DFT results

- wurtzite LiBr [P63mc]: r2SCAN ΔE (rock salt − this phase) 7 meV/atom
- zinc blende MgSe [No. 216]: r2SCAN ΔE (rock salt − this phase) 6 meV/atom
- wurtzite MgTe [P63mc]: r2SCAN+rVV10 ΔE (rock salt − this phase) 36 meV/atom